Simulation summary

| Crystal | Case | Functional | Remark | Infrared intensity (per cell, field normal to the surface) [km/mol] |
|---|---|---|---|---|
| α-Al2O3(0001) (hydroxylated, bridging OH: 15.3 nm⁻²) | band of the antisymmetric C-H stretch of CH2 bonded to two C (one mode per cell) at the reacting site after the step Ru(chd)(CO)3 → Ru(chd)(CO)2* + CO (chd = 1,3-cyclohexadiene), simulation cell of 1.4 nm² | DFT (PBEsol) | not checked against measurements; the product may have lower forms | 0.0 |
| clean Si(001)-2×1 | band of the antisymmetric deformation of SiH3 bonded to Sn (2 modes per cell) at the reacting site after the step SiH4(g) → SiH3* + H* (at the two atoms of one dimer (bare Si and bare Sn)), 2.4 nm² cell | rev-vdW-DF2 | not checked against measurements; the product may have lower forms | 7.0 |
| (101)-oriented alpha-cristobalite SiO2 with 4.9 Q3 Si-OH surface sites per nm² | band of the O-H stretch of OH bonded to Hf and O (one mode per cell) at the reacting site after the step O-HfCl3* + H2O2 → O-HfCl2(OOH)* + HCl (earlier: HfCl4 binds at O-H and loses Cl as HCl), simulation cell of 1.6 nm² | rev-vdW-DF2 | not checked against measurements; the product may have lower forms | 45 |
| 2×1-reconstructed (100) face of germanium with one hydrogen atom chemisorbed on every dimer atom | band of the Ge-N stretch of N bonded to two C and Ge (mixed with the symmetric N-C stretch of CH3 bonded to N; one mode per cell) at the reacting site after the step Ge-H* + SiMe3(NMe2) → Ge-NMe2* + SiHMe3, simulation cell of 1.3 nm² | rev-vdW-DF2 | not checked against measurements; the product may have lower forms | 5.7 |
| amorphous InGaZnO4 with a surface OH density of 6.9 nm⁻² | band of the Ga-O stretch of O bonded to Ga and Mo (mixed with the Mo-O stretch of O bonded to Ga and Mo; one mode per cell) at the reacting site before the step O-H* + O-MoO2Cl* → (O)2MoO2* + HCl (earlier: MoO2Cl2 binds at O-H and loses Cl as HCl), simulation cell of 1.2 nm² | DFT (PBEsol) | not checked against measurements; one small patch, and a learned potential made the glass; less sure, as it couples to atoms that were held | 4.1 |
| bare Mo(110) | band of the bend of CH bonded to two C and Mo (the lower in wavenumber of 2 such; one mode per cell) at the reacting site before the step C5H5* + H* → CpH (earlier: CpH dissociates at a bond to H), 1.1 nm² cell | r2SCAN+rVV10 | not checked against measurements | 6.6 |
| (0001) surface of β-Si3N4 bearing 6.0 OH and 6.0 NH per square nanometer | band of the antisymmetric N-C stretch of CH3 bonded to N (3 modes per cell) at the reacting site after the step O-H* + Hf(NMe2)4 → O-Hf(NMe2)3* + HNMe2, simulation cell of 1.5 nm² | r2SCAN+rVV10 | not checked against measurements; the product may have lower forms | 21 |
| clean monoclinic HfO2(-111) surface | band of the symmetric N-C stretch of CH3 bonded to N (the lower in wavenumber of 2 such; one mode per cell) at the reacting site after the step SiMe2(NMe2)2 → SiMe2(NMe2)* + NMe2*, simulation cell of 1.3 nm² | rev-vdW-DF2 | not checked against measurements; the product may have lower forms | 81 |
| clean Si0.25Ge0.75(001)-2×1 | band of the antisymmetric As-H stretch of AsH2 bonded to Si (one mode per cell) at the reacting site after the step AsH3(g) → AsH2* + H* (at the two atoms of one dimer (bare Si and bare Si)), 2.5 nm² cell | r2SCAN+rVV10 | not checked against measurements; the product may have lower forms | 2.6 |
| Ru(0001) (clean) | band of the rock of NH2 bonded to two Ru (one mode per cell) at the reacting site before the step NH2* → NH* + H* (earlier: NH2 is adsorbed alone), simulation cell of 1.0 nm² | rev-vdW-DF2 | not checked against measurements | 0.0 |